Crystal	Symmetry	System	Functional	E_vac − E_F [eV]	expt.
(10-13) Cu2ScLaSi2 surface	P-3m1	-	DFT-r2SCAN	3.39	-
(1 1 2) PrLi2Ge2 surface	I4/mmm	-	DFT-r2SCAN	3.69	-
(2 1 1) Pt surface	-	-	r2SCAN+rVV10	5.68	Pt (Fm-3m): work function 5.64 eV (polycrystal, photoelectric effect)
(0001) Ni2CaGe surface	P63/mmc	without spin polarization	DFT-r2SCAN	2.20	-
(10-11) hexagonal ε-NbN surface	-	-	DFT-r2SCAN	3.95	NbN (phase not stated): work function 3.92 eV
(2 1 3) D8m W5Si3 surface	-	-	DFT-r2SCAN	4.56	-
(2 1 0) CsCl-type RuSi surface	-	-	DFT-PBEsol	4.75	-
(3 1 0) Al2PdSr2 surface	Immm	-	DFT-r2SCAN	2.90	-
ZrTi3	P63/mmc	(20-21) surface	DFT-PBEsol	3.99	-
(3 3 1) AlTiAu2 surface	Fm-3m	-	r2SCAN+rVV10	4.60	-
(2 0 1) NbTi2Ge2 surface	P4/mbm	-	DFT-r2SCAN	4.40	-
Nb3Ga2	P4/mbm	(101) surface	DFT-r2SCAN	3.89	-
(0 1 0) Ta2HfSi6 surface	C222	-	DFT-r2SCAN	3.66	-
(1 1 1) rock-salt ZrN surface	-	-	DFT-r2SCAN	3.85	ZrN (Fm-3m): work function 3.9 eV
(1 0 3) CoFeZr surface	Imma	-	DFT-r2SCAN	3.87	-
Ti2Be2Ga	Cmmm	(111) surface	DFT-r2SCAN	4.29	-